Calculated properties

We ran LDA+U on Pb$_{2}$Ti$_{3}$O$_{8}$ (space group #12) and found that its hole mass (harmonic mean over directions) is 0.674 m_e.
We ran r2SCAN on LiZnSbO$_{4}$ (space group #82) (remark: doubtful) and found that its hole mass (harmonic mean over directions) is 4.778 m_e.
When Mg$_{2}$SiGeSe$_{6}$ (space group #146) is calculated with r2SCAN+D3(BJ), the hole mass (harmonic mean over directions) is 0.521 m_e.
We ran r2SCAN on YSc$_{3}$Al$_{2}$N$_{6}$ (space group #10) and found that its hole mass (harmonic mean over directions) is 0.352 m_e.
When monoclinic Ba2Cu2STeSe (space group Cm, #8) is calculated with r2SCAN (remark: doubtful), the hole mass (harmonic mean over directions) is 0.607 m_e.
We ran r2SCAN+D3(BJ) on Hf$_{2}$TiSe$_{4}$S$_{2}$ (space group #12) and found that its hole mass (harmonic mean over directions) is 0.239 m_e and its highest zone-centre vibration of the computed cell is 322.6 cm⁻¹.
We ran r2SCAN on Zn5Se4Te (space group Imm2) and found that its hole mass (harmonic mean over directions) is 0.310 m_e, its shear modulus (Hill average) is 28.98 GPa, its Young's modulus (Hill average) is 75.12 GPa, its Poisson's ratio (Hill average) is 0.296, its longitudinal speed of sound in a polycrystal is 4.317 km/s and its transverse speed of sound in a polycrystal is 2.323 km/s.
We ran r2SCAN on Cd$_{4}$MgBeS$_{2}$Se$_{4}$ (space group #8) and found that its hole mass (harmonic mean over directions) is 0.396 m_e and its energy of mixing from Cd2BeSSe2 and Cd2MgSSe2 in the P3m1 structure is -0.854 meV/atom.
When Hf4Au4InGa3 (space group P-43m) is calculated with r2SCAN, the hole mass (harmonic mean over directions) is 0.493 m_e, the highest zone-centre vibration of the computed cell is 192.4 cm⁻¹ and the energy of mixing from HfAuIn and HfAuGa in the F-43m structure is 10.14 meV/atom.
We ran r2SCAN on CsZnTlF$_{4}$ (space group #107) and found that its hole mass (harmonic mean over directions) is 1.666 m_e.
When Bi$_{7}$SbO$_{12}$ (space group #1) is calculated with TASK, the hole mass (harmonic mean over directions) is 1.187 m_e.
When MgInNO (space group #26) is calculated with mBJ (remark: doubtful), the hole mass (harmonic mean over directions) is 1.832 m_e.
We ran PBEsol on NaK$_{2}$I$_{3}$ (space group #139) and found that its hole mass (harmonic mean over directions) is 0.994 m_e, its shear modulus (Hill average) is 6.74 GPa, its Young's modulus (Hill average) is 17.28 GPa, its elastic constant C11 is 21.41 GPa and its elastic constant C12 is 13.56 GPa.
When Tl$_{2}$SnPbS$_{3}$ (space group #8) is calculated with r2SCAN+rVV10+SOC (remark: doubtful: the gap is so narrow that the bands may be inverted), the hole mass (harmonic mean over directions) is 0.190 m_e.
When SnPb3Cl8 (space group Cm) is calculated with r2SCAN, the hole mass (harmonic mean over directions) is 2.717 m_e, the highest zone-centre vibration of the computed cell is 214.2 cm⁻¹ and the energy of mixing from PbCl2 and SnCl2 in the P21/m structure is 3.142 meV/atom.
We ran TASK on InAl$_{2}$P$_{2}$Bi (space group #8) (remark: doubtful) and found that its hole mass (harmonic mean over directions) is 0.351 m_e.
We ran r2SCAN on cesium dichlorobromide (space group #166) and found that its hole mass (harmonic mean over directions) is 2.274 m_e, its shear modulus (Hill average) is 6.91 GPa, its Young's modulus (Hill average) is 17.65 GPa, its elastic constant C11 is 23.80 GPa and its elastic constant C12 is 9.38 GPa.
When YSc$_{2}$InN$_{4}$ (space group #99) is calculated with LDA, the hole mass (harmonic mean over directions) is 0.372 m_e.
When Fr$_{2}$Na$_{3}$I$_{5}$ (space group #12) is calculated with r2SCAN (remark: doubtful), the hole mass (harmonic mean over directions) is 1.142 m_e.
When Al$_{4}$ZrSiO$_{10}$ (space group #38) is calculated with r2SCAN+D3(BJ), the hole mass (harmonic mean over directions) is 1.337 m_e, the highest zone-centre vibration of the computed cell is 940.1 cm⁻¹ and the energy of mixing from Al2SiO5 and Al2ZrO5 in the Cmcm structure is 23.31 meV/atom.
We ran r2SCAN+rVV10 on Pb$_{2}$TeBr$_{2}$ (space group #166) and found that its hole mass (harmonic mean over directions) is 0.709 m_e.
We ran LDA on Ag$_{2}$NaInI$_{4}$ (space group #10) (remark: doubtful) and found that its hole mass (harmonic mean over directions) is 0.376 m_e.
When CdInAlSe$_{4}$ (space group #82) is calculated with r2SCAN (remark: doubtful), the hole mass (harmonic mean over directions) is 0.405 m_e.
When strontium nitride fluoride (space group #166) is calculated with MVS (remark: doubtful), the hole mass (harmonic mean over directions) is 3.122 m_e.
We ran PBEsol on Ba$_{2}$SrPbS$_{4}$ (space group #10) (remark: doubtful) and found that its hole mass (harmonic mean over directions) is 0.552 m_e.
We ran r2SCAN on Al$_{4}$BNP$_{4}$ (space group #160) and found that its hole mass (harmonic mean over directions) is 0.423 m_e.
We ran PBEsol on Sc4InGaN6 (space group C2/m) and found that its hole mass (harmonic mean over directions) is 0.537 m_e, its shear modulus (Hill average) is 128.1 GPa, its Young's modulus (Hill average) is 318.2 GPa, its Poisson's ratio (Hill average) is 0.242 and its longitudinal speed of sound in a polycrystal is 8.216 km/s.
When Cs2KAu3Br6 (space group C2/m) is calculated with HSE06 (remark: doubtful), the hole mass (harmonic mean over directions) is 1.987 m_e.
When rhombohedral Ba2AgN (space group No. 160) is calculated with r2SCAN-L, the hole mass (harmonic mean over directions) is 0.821 m_e.
When Nb$_{2}$FePtSn$_{2}$ (space group #122) is calculated with r2SCAN+rVV10, the hole mass (harmonic mean over directions) is 1.072 m_e.
We ran r2SCAN on Ba4Se2STe (space group Pmmm) and found that its hole mass (harmonic mean over directions) is 0.553 m_e, its highest zone-centre vibration of the computed cell is 184.8 cm⁻¹ and its energy of mixing from Ba4Se3Te and Ba4S3Te in the Pmmm structure is -4.696 meV/atom.
We ran SCAN on MgCd3SeTe3 (space group Pmm2) and found that its hole mass (harmonic mean over directions) is 0.262 m_e.